First-principles data

r²SCAN+rVV10 run on C6H15NO4 (#5) finished: ΔE(VB1–VB2) = 0.07 eV
r2SCAN run on Sr2Pd3AgSn4 (#115) finished: V/N = 23.7 Å³/atom
r2SCAN run on Ag4In2Ga (#156) finished: mean Bader basin volume V_Bader of Ag = 19.2 Å3, mean Bader basin volume V_Bader of In = 20.3 Å3, mean Bader basin volume V_Bader of Ga = 16.4 Å3
r2SCAN run on NiIrGe (#62) finished: V/N = 13.0 Å³/atom